First-principles data

According to r2SCAN meta-GGA, Fe₃NiB₂ (Fmm2, orthorhombic) has an interband ε2 (0.5 eV) of 49, an interband ε2 (0.75 eV) of 55, an interband ε2 (1 eV) of 42, an interband ε2 (1.25 eV) of 32, an interband ε2 (1.5 eV) of 28 and an interband ε2 (2 eV) of 21. According to r2SCAN meta-GGA, Sc₂MgSnC (P4/mmm, tetragonal) has a states at Fermi level with spin-orbit coupling of 0.09 per eV per atom. At the r²SCAN+U level, Sr₂CaNpO₆ (P2₁/c, monoclinic) shows a nearest neighbours (Np–O) of 2.06 Å, a nearest neighbours (Ca–O) of 2.32 Å and a nearest neighbours (Sr–O) of 2.50 Å. According to r2SCAN meta-GGA, NaYbAsS₄ (Ama2, orthorhombic) has a calculated band gap of 0.1 eV. According to r²SCAN+rVV10, C₉H₁₂N₄O₃ (P1̄, triclinic) has a distance to the next valence band of 0.21 eV. According to r²SCAN+rVV10, SrCaAuSb (F4̄3m, cubic) has a volume of 28 Å³/atom. According to r2SCAN meta-GGA, LaGaPoO₆ (P3̄1c, trigonal) has a mean electron mass of 0.85 m_e. At the r²SCAN+rVV10 shifted to the HSE06 gap level, C12H12N2O7 (P21212) shows a refractive index at long wavelengths of 1.75, an electronic permittivity of 3.07, a refractive index at 589 nm of 1.80, a birefringence at long wavelengths of 0.322, a birefringence at 589 nm of 0.361 and a Abbe number of 22. At the r2SCAN meta-GGA level, TiNi₄Ir (F4̄3m, cubic) shows an energy of formation of -0.3 eV/atom. At the r²SCAN shifted to the HSE06 gap level, CuPaS₃ (Cmcm, orthorhombic) shows a refractive index at 589 nm (along a) of 4.77, a refractive index at 589 nm (along b) of 4.71 and a refractive index at 589 nm (along c) of 4.03. At the r²SCAN+U level, Ba₃NiO₅ (I4/mcm, tetragonal) shows a mean Bader charge (Ba) of 1.56 e, a mean Bader charge (Ni) of 1.42 e and a mean Bader charge (O) of -1.22 e. At the r2SCAN meta-GGA level, VCoCuGa (F-43m) shows a nearest neighbours (Co–Ga) of 2.50 Å, a nearest neighbours (V–Co) of 2.50 Å and a nearest neighbours (V–Cu) of 2.50 Å. At the r2SCAN meta-GGA level, BaSrCuO₄ (I4mm, tetragonal) shows a bulk modulus of 107 GPa. At the r²SCAN+rVV10 level, RbTlHfS₃ (P2₁/m, monoclinic) shows a calculated least direct gap of 1.60 eV and a calculated band gap with spin-orbit coupling of 1.54 eV. According to r2SCAN meta-GGA, La₇In₃ (Immm, orthorhombic) (remark: metallic, and in good metals electrons carry most of the heat) has a bulk over shear modulus of 2.17, a longitudinal sound speed of 3.18 km/s, a transverse sound speed of 1.70 km/s, a mean sound speed of 1.90 km/s, a Debye temperature of 177 K and a minimum lattice thermal conductivity of 0.36 W/(m K). According to r²SCAN+rVV10, Sr₃PdBi₃ (C2/m, monoclinic) has a mean Bader charge (Sr) of 1.35 e, a mean Bader charge (Pd) of -0.81 e and a mean Bader charge (Bi) of -1.09 e.